Calculations on a freestanding sheet of WMoS2Se2 (space group Pm, No. 6) (layer number N = 1) with PBE+rVV10L yield an electron affinity of 3.90 eV.
With PBEsol, we obtain for the Ga3AlP2As2 (010) surface (space group Cm, No. 8) (slab thickness = 5.9 Å) an electron affinity of 5.03 eV.
With AM05, we obtain for the (0001) surface of beta-Si3N4 (space group P63/m) (5.8 Å film) an electron affinity of 3.76 eV. In experiments on Si3N4 (amorphous), the electron affinity is 2 eV.
With LDA, we obtain for the YSc4N5 (001) surface (space group I4/m, No. 87) (slab thickness = 9.1 Å) an electron affinity of 3.71 eV.
With PBEsol, we obtain for the wurtzite cadmium telluride (10-10) surface (slab thickness = 8.1 Å) an electron affinity of 4.00 eV. When CdTe (zinc blende, F-43m) is measured, the electron affinity is 4.28 eV (300 K).
With HSE03, we obtain for the In3AsSb2 (100) surface (space group I-4m2, No. 119) (slab thickness = 6.9 Å) an electron affinity of 4.22 eV.
With PBE, we obtain for the Mg5Se2Te3 (100) surface (space group C2/m, No. 12) (slab thickness = 18.3 Å) an electron affinity of 3.98 eV.
With PBEsol, we obtain for the (010) surface of Sc3AlN4 (space group C2/m) (4.6 Å film) an electron affinity of 3.29 eV.
With PBE, we obtain for the RuAs4 (010) surface (space group P2_1/c, No. 14) (slab thickness = 10.2 Å) an electron affinity of 4.69 eV.
Calculations on the Sr2PH (11-20) surface (space group P3m1, No. 156) (slab thickness = 6.6 Å) with HSE06 yield an electron affinity of 1.90 eV.
With PBE+D3(BJ), we obtain for a freestanding sheet of matlockite-type bismuth oxyiodide (2 monolayers) an electron affinity of 4.71 eV.
Calculations on the (100) facet of K2S3 (potassium trisulfide) (space group Cmc2_1, No. 36) (slab thickness = 10.7 Å) with revPBE yield an electron affinity of 3.08 eV.